Computed values

Crystal; Symmetry; System; Method; Remark; Core-level Be 1s binding-energy shift (relative to the perfect crystal) [eV]; Initial-state part of the Be 1s shift (relative to the perfect crystal) [eV]; Final-state (screening) part of the Be 1s shift (relative to the perfect crystal) [eV]
wurtzite BeO; P6₃mc, hexagonal; beryllium–oxygen divacancy (V_Be–V_O), charge 0, atom: Be with 4 O at 1.56 to 1.70 Å, 2.6 Å from the defect; r2SCAN ΔSCF; such values missed their lab check, which had only other elements; -0.71; -0.71; 0.00